When Sr on Zr's site in monoclinic ZrO2 in P21/c (net spin 0 μB at charge 0 and 1 μB at charge -1, in a metastable form at charge -1) is calculated with DD-r2SCAN (remark: one charge is never the lowest (negative U); the carrier changes its orbital on the way; one vibration describes it poorly; the host also self-traps holes; such barriers missed their lab check, and real ones can be far lower), the classical barrier to hole trapping by the defect in charge state -1, from configuration-coordinate curves is 0.87 eV.

We ran HISS on a vanadium substitutional on Ga in β-gallium oxide (Ga sublattice position coordinated by 6 O atoms, mean separation 2.00 Å, total spin magnetization 1 μB (charge state +1), 2 μB (charge state 0)) (remark: such barriers missed their lab check, and real ones can be far lower) and found that its classical barrier for electron capture at charge state +1 (configuration-coordinate diagram) is 0.65 eV and its Marcus activation energy for electron capture by the defect in charge state +1 is 0.68 eV.